When Al3 P2 Sb1 (P3m1, no. 156) (-0.8% uniaxial strain along [11-20]) is calculated with DFT-HSE06, the calculated minimum direct band gap is 1.427 eV.
We ran PBEsol+D3(BJ) on Au1 Ca2 N1 (R-3m, no. 166) and found that its calculated minimum direct band gap is 0.598 eV.
We ran evGW0@r2SCAN on Cd1 Mg1 Te7 Zn5 (Cm, no. 8) and found that its calculated minimum direct band gap is 2.433 eV.
We ran evGW0@r2SCAN on lithium scandium oxide (I4_1/amd, no. 141) and found that its calculated minimum direct band gap is 6.857 eV.
When Ge1 Si2 (Imma, no. 74) (at 2 GPa) is calculated with DFT (LDA), the calculated minimum direct band gap is 0.805 eV.
When As1 Au2 In1 S4 (P1, no. 1) (at 6 GPa) is calculated with HISS, the calculated minimum direct band gap is 1.567 eV.
When B2 Cd1 Ge1 O6 (R-3, no. 148) is calculated with B1WC, the calculated minimum direct band gap is 5.490 eV.
When Mg5 S2 Te3 (I-4m2, no. 119) (+1.8% shear strain between [110] and [001]) is calculated with DFT-HSE06, the calculated minimum direct band gap is 3.112 eV.